Calculated properties

GGA-PBEsol predicts that Mo4Pd3Au(001) (No. 99) has a specific surface energy of 1.7 J m⁻². r²SCAN gives the (011) surface of MgCuGa2 (Pnma) (remark: perhaps lowered by a distortion) a specific surface energy of 0.8 J m⁻².